First-principles data

With HSE12s, we obtain for the (11-20) surface of Sc3O (space group P6322) (11.1 Å film) (remark: doubtful: it includes the strain energy of another functional's geometry) a surface energy per unit area of 1.50 J m-2. With SCAN, we obtain for a neutral tellurium vacancy in Pb$_3$Se$_2$Te (space group #164) (24 atoms per supercell, pure elements as reference) an E$_{form}$ of 2.19 eV. Calculations on SrRhAs(11$\bar{2}$0) surface (space group #194) (4.2 Å thick layer) with DFT (r2SCAN) yield an avg. NN distance r$_{NN}$ of 2.559 Å, a height difference between the highest and lowest nuclei in the film of 2.217 Å and a shortest nearest-neighbor distance of 2.276 Å. Calculations on the (110) surface of YSc2Cu (space group Cmcm) (4.2 Å film) with vdW-DF2 yield an electron work function of 2.21 eV. With HSE12, we obtain for a 2D sheet of Ti$_2$Pt$_3$Se$_{10}$ (space group #12) (1-layer) a calculated smallest direct gap of 1.055 eV. With WC, we obtain for Ca$_5$Ga$_2$N$_4$ (space group #64) (remark: doubtful: it includes the strain energy of another functional's geometry) an E$_f$ of -1.07 eV atom⁻¹. With r2SCAN+D3(BJ), we obtain for AgTe$_3$I (space group #53) a calculated widest DOS gap near the Fermi level E$_F$ of 1.259 eV and a calculated electronic gap between occupied and empty levels of 1.259 eV. Calculations on Pt$_3$Ag$_2$ (space group #166) with optB86b-vdW (remark: doubtful: it includes the strain energy of another functional's geometry) yield an E$_f$ of -0.03 eV atom⁻¹. With hybrid DFT (HSE06), we obtain for AgCu$_{15}$Al$_4$ (space group #123) a B$_0$ of 126 GPa. Calculations on Ti4TaRu5 (space group P4/mmm) with DFT-PBEsol yield an E$_f$ of -0.67 eV atom⁻¹. Calculations on NbPd$_2$Al$_3$(101) surface (space group #123) (11.3 Å thick layer) with DFT (LDA) (remark: doubtful: it includes the strain energy of another functional's geometry) yield a surface energy per unit area of 2.19 J m-2. With r2SCAN+rVV10, we obtain for iridium on the gallium site in Heusler FeCo$_2$Ga (1 in every 8 substituted) a mean density of states in a window of roughly ±0.4 eV centred on E$_F$ of 0.341 states/eV per atom, a spin polarization ratio near the Fermi energy of -0.12 %, a total spin moment m$_s$ of the cell of 46.01 μ_B and a maximum spin magnetic moment on a single atom of 3.025 μ_B. Calculations on silicon on the indium site in InGaAlSb$_3$ (space group #3) (1 in every 4 substituted) with PET-OMat-S (machine-learned potential) yield a substitution energy E$_{sub}$ of 0.97 eV. With SG4, we obtain for a 2D sheet of BaV$_2$F$_{12}$ (space group #1) (2L) an electron affinity of 6.62 eV. With DFT (LDA), we obtain for LaIrSiN (space group #129) a mean density of states in a window of roughly ±0.4 eV centred on E$_F$ of 0.334 states/eV per atom. With DFT-PBEsol, we obtain for Sc$_2$Ni$_6$B(111) surface (space group #225) (8.6 Å thick layer) an electron work function of 4.49 eV.